DFT results

Formula  Case  Method  Remark  Quadrupole coupling C_Q of ¹⁷O [MHz]
amorphous InGaZnO₄  O atom (bonded to 3 In and 1 Ga at 1.90 to 2.37 Å), no defects, quench #3  HSE06 on r²SCAN geometries  such values missed their lab check; a learned potential made the glass; the sign means little, as η is near 1  2.72